r2SCAN+rVV10//rev-vdW-DF2 gives MoO(PhMe) adsorbed on Mo(110) (remark: the same calculation in rev-vdW-DF2 missed its lab check) a reaction energy to form it from solid molybdenum and gaseous CH4, H2O and H2 of 4.38 eV.

r2SCAN+rVV10//rev-vdW-DF2 gives SiF3* on Si-terminated C54-TiSi2(111) (remark: the same calculation in rev-vdW-DF2 missed its lab check) a formation energy E_f with respect to gaseous HF, SiH4 and H2 of -4.60 eV.

RPBE//rev-vdW-DF2 gives NH adsorbed on Si-terminated Mo5Si3(110) (remark: the same calculation in rev-vdW-DF2 missed its lab check) a ΔE_form (ref. NH3(g) and H2(g)) of -0.40 eV.

RPBE//rev-vdW-DF2 gives cyclo[CH2CHCHCHCHCH] adsorbed on Ru(10-15) (remark: the same calculation in rev-vdW-DF2 missed its lab check) a ΔE_form (ref. CH4(g) and H2(g)) of 5.87 eV.

rev-vdW-DF2 predicts that atomic Si adsorbed on Si-terminated HfSi(210) (axes b < c < a) (remark: this method missed its lab check) has a ΔE_form (ref. SiH4(g) and H2(g)) of -0.09 eV.

RPBE//rev-vdW-DF2 predicts that SiHBr adsorbed on the Si-terminated TaSi2(10-12) surface (remark: the same calculation in rev-vdW-DF2 missed its lab check; the surface itself rearranges) has a formation energy E_f with respect to gaseous SiH4, HBr and H2 of -1.10 eV.

r2SCAN+rVV10//rev-vdW-DF2 predicts that cyclo[CCHCHCHCHCHCHCH] adsorbed on the Al-terminated (001) surface of θ-CuAl2 (remark: the same calculation in rev-vdW-DF2 missed its lab check) has a ΔE_form (ref. CH4(g) and H2(g)) of 10.18 eV.

DD-PBE0 predicts that the Cl dopant at the O site of amorphous In-Ga-O with cation ratio In:Ga = 2:1 (mean over sites, EF = E_CBM, vs. ½Cl2 and ½O2) (remark: a learned potential made the glass; not checked against measurements; some sites trap no further electrons; some of its traps are shallow in r2SCAN, and may ionise in a larger cell) has a formation energy in charge state -1 of 3.57 eV.

HSE06 (relaxed in HSE06) predicts that the N dopant at the O site of amorphous In-Ga-O with cation ratio In:Ga = 3:1 (for EF at the conduction band minimum and ½N2 and ½O2 reservoirs, at the oxygen site formerly bound to indium at 2.06, 2.07 and 2.10 Å) (remark: a learned potential made the glass; not checked against measurements, and a related check on crystals missed; one site in one model) has a formation energy in charge state +1 of 5.10 eV, a formation energy in charge state 0 of 4.63 eV and a formation energy in charge state -1 of 4.86 eV.

r2SCAN meta-GGA predicts that O interstitial in amorphous In-Ga-Zn-O (In:Ga:Zn = 3:1:2) (where, in charge state 0, a peroxide bond joins an O bound to Zn (2.16 Å) and In (2.21, 2.40 Å) with an O bound to In (2.12, 2.25 Å), EF at the conduction band bottom, referenced to half the energy of O2) (remark: a learned potential made the glass; not checked against measurements, and a related check on crystals missed; one site in one model; includes a lasting rearrangement of the glass) has a formation energy in charge state -2 of -1.02 eV.

optB88-vdW//rev-vdW-DF2 predicts that EtCp adsorbed on Ni/Si-terminated NiSi(111) (remark: the same calculation in rev-vdW-DF2 missed its lab check) has a ΔE_form (ref. CH4(g) and H2(g)) of 5.16 eV.

r2SCAN+rVV10//rev-vdW-DF2 gives SiH3 adsorbed on Si-terminated ZrSi2(021) (axes c < a < b) (remark: the same calculation in rev-vdW-DF2 missed its lab check) a ΔE_form (ref. SiH4(g) and H2(g)) of -1.24 eV.